## magnesium selenate (Pnma), Zn(Mg) defect, in equilibrium with the phases into which the crystal would decompose
r2SCAN with HSE06 band edges results
formation energy in the 0 charge state with the Fermi level at the valence band maximum: 0.27 eV